First-principles data

compound; space group; functional; remark; net magnetization [μB per atom]
monoclinic LuCuSe₂; P2/m; r2SCAN; -; 0.00
Ga2SiTe; I-42d; r²SCAN+rVV10; -; 0.00
tetragonal Rh₂ZnTe; I4/mmm; r2SCAN; -; 0.00
tetragonal Zr₁₀Ru₃N₆; I4/mmm; r2SCAN; -; 0.00
rhombohedral Na₂LaSb₄O₁₂Br; R3̄; r²SCAN+rVV10; -; 0.00
monoclinic Li₈Zr₇N₁₂; C2/m; r2SCAN; -; 0.00
monoclinic Sr₄In; P2₁/c; r2SCAN; the magnetic order is undecided; 0.18
AlPoI; Pnma; r²SCAN+rVV10; -; 0.00
rhombohedral Lu₂Mg₇; R3m; r2SCAN; -; 0.00
K14Pb17O24; P1; r2SCAN; -; 0.00
tetragonal NaCa₂NiCl₃; P4/mmm; r²SCANh; -; 0.00
monoclinic MnHf₂₉N₄₀; Cm; r2SCAN; the magnetic order is undecided; 0.04
orthorhombic K₂P₃; Fmmm; r²SCAN+rVV10; -; 0.00
monoclinic BaAl₂ZrO₆; C2/c; r2SCAN; -; 0.00
orthorhombic CoNi₂Bi₂S₂; I2₁2₁2₁; r²SCAN+rVV10; the magnetic order is undecided; 0.13
cubic HfRe; Fd3̄m; PBEsol; -; 0.00